At the PBEsol level, In2AlB3P3Sb3 (P31m) shows a bulk modulus of 82 GPa.